First-principles data

Task: estimate the DFT-PBEsol result for SrCaNBr in R-3m.
Answer: K_0 55 GPa

Q: What does SOGGA give for TiTaMoAl in F-43m?
A: The K_0 is 186 GPa.

Task: estimate the DFT-r2SCAN result for Ti2FeCoAl8 in I4/mmm.
Answer: K_0 124 GPa

Q: What does PET-MAD-S 1.6 (machine-learned potential) give for Ru4RhPt in P-6m2?
A: The K_0 is 274 GPa.

Q: What does optPBE-vdW give for Nb7Au in P4/mmm?
A: The K_0 is 174 GPa.

Q: What does PET-OMAD-S (machine-learned potential) give for La2InSi in Amm2?
A: The K_0 is 61 GPa.

Q: What does PET-OMat-S (machine-learned potential) give for ZrNiSi in P63mc?
A: The K_0 is 150 GPa.

Task: estimate the DFT-HSE06 result for Ba2GaAl in R3m.
Answer: K_0 19 GPa

Q: What does rVV10 give for Li2ReBr2Cl4 in P-1 (remark: not the ground state)?
A: The K_0 is 19 GPa.

Task: estimate the PET-OMat-S (machine-learned potential) result for InY4Ga3 in P4/mmm.
Answer: K_0 63 GPa

Task: estimate the PET-OMat-S (machine-learned potential) result for SrIrZnGa in R3m.
Answer: K_0 60 GPa

Task: estimate the DFT-HSE06 result for TaZnNi in P6_3/mmc.
Answer: K_0 192 GPa

Task: estimate the DFT-PBEsol result for MgZnCdSe2Te in Cm.
Answer: K_0 48 GPa

Task: estimate the DFT-PBEsol result for Mn2FeMoO6 in R3 (remark: doubtful).
Answer: K_0 160 GPa

Q: What does DFT-PBEsol give for La2N in P4/mmm?
A: The K_0 is 79 GPa.

Task: estimate the DFT-PBEsol result for LaYCu2O4 in P-3m1.
Answer: K_0 117 GPa